Simulation summary

Compound & Symmetry & Theory & me* [m_e] \\
\hline
CH7N7O4 & Pc, no. 7 & r2SCAN+rVV10 & 20.00 \\